DFT results

Task: estimate the DFT (PBE) result for CuAl (P-6m2).
Answer: lowest optical-branch frequency at the BZ center (negative for an imaginary mode) 171.4 cm⁻¹

Task: estimate the PBE0 result for ScLiS2 (P3m1).
Answer: computed band gap 3.70 eV